Computed values

Sc2InGa2N5 in R3m, #160 was studied in LAK, where its hole mass (harmonic mean over directions) equals 0.688 m_e. Within GLLB-SC, PbSi2N4 in P2_1/m, #11 (remark: doubtful) is found to have a hole mass (harmonic mean over directions) of 1.928 m_e. Within r2SCAN+D3(BJ)-ATM, Sr3BAsO3 in P6_3/mmc, #194 (remark: doubtful) is found to have a hole mass (harmonic mean over directions) of 1.166 m_e. MgZnTi2O6 in R3, #146 (ε_biax = -0.5% in the (0001) plane) was studied in DFT (PBE) (remark: doubtful), where its hole mass (harmonic mean over directions) equals 1.947 m_e. Cd2ZnTe3 in Imm2, #44 (ε_biax = -3% in the (010) plane) was studied in PW91, where its hole mass (harmonic mean over directions) equals 0.181 m_e. Within r2SCAN+rVV10, CsKY2Cd2N4 in I-42m, #121 ((001) plane strained biaxially by +1.6%, remaining dimensions unchanged) is found to have a hole mass (harmonic mean over directions) of 1.828 m_e. Within GLLB-SC, a free-standing 2D crystal of In2Ga2SSe3 (isotropic in-plane strain of -0.75%) (remark: doubtful) is found to have a hole mass (harmonic mean over directions) of 2.929 m_e. Within DFT (PBE), Li2ZnTiH8 in P-1 (+3% uniaxial strain along [001], other dimensions held) is found to have a hole mass (harmonic mean over directions) of 1.219 m_e. Within GFN1-xTB (tight binding), a free-standing 2D crystal of ordered MoS1.5Se0.5 (uniaxially strained by +0.75% along a shortest lattice vector) is found to have a hole mass (harmonic mean over directions) of 1.282 m_e, an energy relative to the unstrained cell of 0.421 meV/atom and a uniaxial stress, positive in tension of 0.564 N/m. Te2MoO9 in Cmmm was studied in DFT-LDA (remark: doubtful), where its hole mass (harmonic mean over directions) equals 1.527 m_e. orthorhombic MgSiN2 in Pna2_1, #33 (ε_biax = -3% in the (100) plane) was studied in DFT (PBE), where its hole mass (harmonic mean over directions) equals 1.325 m_e. Ba3SnTa2O9 in P-3m1 was studied in r2SCAN meta-GGA, where its hole mass (harmonic mean over directions) equals 0.515 m_e. Within PBE+D3(BJ), a free-standing 2D crystal of ordered Bi2S1.5Te1.5 (isotropic in-plane strain of +2.4%) (remark: doubtful) is found to have a hole mass (harmonic mean over directions) of 0.535 m_e. BaSrHfSnO6 in P4/n was studied in DFT (PBE) (remark: doubtful), where its hole mass (harmonic mean over directions) equals 1.879 m_e. TiSi2O6 in C2, #5 was studied in DFT (PBEsol), where its hole mass (harmonic mean over directions) equals 2.731 m_e. Within DFT (PBE), phenacite-type Ge3N4 (remark: doubtful) is found to have a hole mass (harmonic mean over directions) of 6.290 m_e. In4TeSe2S in P3m1, #156 was studied in vdW-DF-cx (remark: doubtful: the gap is so narrow that the bands may be inverted), where its hole mass (harmonic mean over directions) equals 0.384 m_e. Within r2SCAN meta-GGA, MgZnSn2O6 in R3, #146 is found to have a hole mass (harmonic mean over directions) of 1.978 m_e. ordered Sn0.25Ge0.75O2 in Immm, #71 (+0.8% axial strain in the [010] direction) was studied in DFT (PBEsol), where its hole mass (harmonic mean over directions) equals 1.325 m_e, its energy relative to the unstrained cell equals 0.607 meV/atom and its uniaxial stress, positive in tension equals 2.849 GPa. Within DFT (PBEsol), Pb2ZrSnO6 in P4/mmm, #123 (remark: doubtful) is found to have a hole mass (harmonic mean over directions) of 1.623 m_e. Within GFN1-xTB (tight binding), ordered Ge0.4Si0.6 in Cm, #8 (pressure: 3 GPa) is found to have a hole mass (harmonic mean over directions) of 0.215 m_e. InP was studied in PBE+D4, where its hole mass (harmonic mean over directions) equals 0.122 m_e. In the lab, it shows a hole mass of 0.56 m_e (300 K). Al3V3N8 in R-3m was studied in DFT (PBE), where its hole mass (harmonic mean over directions) equals 0.582 m_e. ordered W0.5Mo0.5O3 in P4cc, #103 ((110) plane strained biaxially by +2%, remaining dimensions unchanged) was studied in revPBE, where its hole mass (harmonic mean over directions) equals 3.118 m_e.